[PBE] α-MoSi2 in I4/mmm, (001) surface, 11.8 Å film: work function = 4.47 eV [expt.: MoSi2 (I4/mmm): work function = 4.73 eV]
[PBE] hexagonal AgCo in P-6m2, no. 187, (11-20) facet, 6.8-Å-thick slab: work function = 4.27 eV
[PBEsol] AgAuPdSn in Pmn21, (100) surface, 4.7 Å film: work function = 4.57 eV
[PBEsol] orthorhombic CoNi2Pt2 in Imm2, no. 44, (010) facet, 7.2-Å-thick slab: work function = 5.26 eV